monoclinic Eu2CaO3 [C2/c, monoclinic] by PBE+U -> V/N 16.3 A^3/atom
GeSi9C2 [Pm], +2% uniaxial strain along [100] by PET-OMAD-S (machine-learned potential) -> V/N 16.4 A^3/atom